formula; case; method; remark; NQCC C_Q for ¹⁷O [MHz]; electric field gradient asymmetry parameter
InGaZnO4 in a low-density amorphous state at 5.53 g/cm³; O atom (bonded to 3 Ga at 1.83 to 1.90 Å), defect-free, quenched sample 7; DFT (r2SCAN); "such values missed their lab check; a learned potential made the glass"; 4.34; 0.81